Computed values

| Formula | Space group | Theory | Result |
|---|---|---|---|
| Al2 Cd1 O6 Si1 | C2/c, monoclinic | DFT-r2SCAN | electric field gradient Vzz at Cd 9.94 ×10²¹ V/m²; quadrupole asymmetry parameter for cadmium 1; electric field gradient Vzz at Al -1.31 ×10²¹ V/m²; quadrupole asymmetry parameter for aluminum 0.90; Al quadrupolar coupling constant CQ (absolute value) 4.66 MHz; position of the highest-frequency peak in the aluminum NQR spectrum 1.25 MHz |
| Mg2Pd4Al3 | C2/m | DFT-r2SCAN | electric field gradient Vzz at Mg 1.06 ×10²¹ V/m²; quadrupole asymmetry parameter for magnesium 0.00; Mg quadrupolar coupling constant CQ (absolute value) 5.09 MHz; position of the highest-frequency peak in the magnesium NQR spectrum 1.53 MHz |
| Bi2 Fe1 Pt1 Zr2 | I-42d, tetragonal | DFT-r2SCAN | electric field gradient Vzz at Bi -20.9 ×10²¹ V/m²; quadrupole asymmetry parameter for bismuth 0.73; Bi quadrupolar coupling constant CQ (absolute value) 213 MHz; position of the highest-frequency peak in the bismuth NQR spectrum 33.9 MHz |
| Cu10 Mg1 O26 P6 | P-1, triclinic | r²SCAN+U | electric field gradient Vzz at Mg 5.32 ×10²¹ V/m²; quadrupole asymmetry parameter for magnesium 0.25; Mg quadrupolar coupling constant CQ (absolute value) 25.6 MHz; position of the highest-frequency peak in the magnesium NQR spectrum 7.59 MHz |